Calculated properties

| Formula | System | Functional | Shortest bond from adsorbate Zr to surface Ni [Å] |
|---|---|---|---|
| ZrCl4/Ni(100), clean surface | molecularly adsorbed at 1.04 per nm² | rev-vdW-DF2 | 2.28 |